At the HSE06 + transition-state theory with r2SCAN prefactors level, interstitial H in amorphous InGaZnO4 of low density (5.53 g/cm³) (mean over samples) (remark: a learned potential made the glass; the activation energy is too high, to judge by measurements) shows an activation energy of the defect's diffusivity (charge +1, 100 to 400 °C) of 1.28 eV.